Calculated properties

Q: What does DFT-r2SCAN give for the (001) surface of CeAgSi2 (Cmcm) (8.3 Å film)?
A: The DOS near E<sub>F</sub> (about ±0.2 eV) is 1.818 states/eV per atom, the spin polarization near the Fermi level is 70.13 % and the highest spin moment of any atom is 0.738 μB.

Task: estimate the DFT-r2SCAN result for the (010) TiZr<sub>3</sub>Hf<sub>4</sub> surface (Pmn2<sub>1</sub>) (12.6 Å film) (remark: doubtful).
Answer: DOS near E<sub>F</sub> (about ±0.2 eV) 0.732 states/eV per atom

Task: estimate the DFT-r2SCAN result for the (110) B2 TcV surface (8.5 Å film).
Answer: DOS near E<sub>F</sub> (about ±0.2 eV) 0.821 states/eV per atom

Q: What does DFT-PBEsol give for a (010) surface slab of Zr<sub>3</sub>Fe<sub>2</sub>Si<sub>4</sub> (about 8 Å thick (on the ordered crystal's own axes), with Cu for the outermost Fe)?
A: The DOS near E<sub>F</sub> (about ±0.2 eV) is 0.542 states/eV per atom.